CaMn3Ge2 (space group P63/mmc) / r²SCAN / CIE 1976 lightness 71 / a* -6 / CIELAB yellow-blue coordinate b* 4 / chroma (C*_ab) 7